According to DFT-PBE, a substitutional germanium impurity at the silicon site (GeSi) (site 1 of 2) in PdPtSi2 (space group P21/m, no. 11) (under -3% of biaxial strain in the (010) plane (on the ordered crystal's own axes), 6.25% Ge) has a mean density of states in a window of roughly ±0.4 eV centred on E_F of 0.231 states/eV per atom.
At the HSE06@PBE level, a substitutional iodine impurity at the bromine site (IBr) in SbSeBr (space group Pnma, no. 62) (1 in 8) shows a calculated widest band gap in the vicinity of the Fermi level of 1.875 eV and a calculated highest occupied to lowest unoccupied eigenvalue gap of 1.875 eV. When undoped SbSeBr (Pnma) is measured, the band gap is 1.92 eV (single crystal, photoconductivity spectrum).